DFT results

C diffusion along the coincidence interface of Mo(110) with Si-terminated 3C-SiC(111), matched at 6:5 surface cells, rotated by 19.5°, SiC strained by 2.3% and 0.2%
functional: RPBE
remark: the same calculation in r2SCAN missed its lab check; an idealized interface
segregation energy from its most stable site in bulk Mo (negative if bound): -1.41 eV

N diffusion along the Σ17 (530)[001] symmetric tilt grain boundary in bcc Mo
functional: RPBE
remark: the same calculation in r2SCAN missed its lab check
segregation energy from its most stable site in bulk Mo (negative if bound): -1.78 eV

N diffusion along the coincidence interface of Mo(110) with bcc Ta(110), 9:8 lattice match, 19.5° rotation, strains of 1.1% and 1.1% in Ta
functional: GGA-PBEsol
remark: the same calculation in r2SCAN missed its lab check; an idealized interface; metastable, as the host can rebuild around the defect; the defect probably lies lower away from the interface; an atom of the conductor has entered the other material
segregation energy from its most stable site in bulk Mo (negative if bound): -1.90 eV